Computed values

BaNbO3 (P63/mmc), lanthanum-for-barium substitution (site 1 of 2), 1 out of 6 by AM05 => substitution energy 0.38 eV